DFT results

compound; theory; shortest bond from adsorbate C to surface Cu [Å]; longest C-C bond length within the adsorbate [Å]; C-H bond length within the adsorbate [Å]
adsorbed CHCC on Cu(111); rev-vdW-DF2; 1.94; 1.36; 1.09